{"formula": "Ge2Nb2W", "sg": "P4/mbm", "xc": "r²SCAN", "K0 [GPa]": 206}
{"formula": "Al3As2P", "sg": "I-4m2", "xc": "LDA", "K0 [GPa]": 79}
{"formula": "Cd2S2TeZn", "sg": "P3m1", "xc": "PET-OMat-S (machine-learned potential)", "K0 [GPa]": 46}
{"formula": "CFe6Ge2", "sg": "P-62m", "xc": "MACE-MPA-0 (machine-learned potential)", "K0 [GPa]": 164}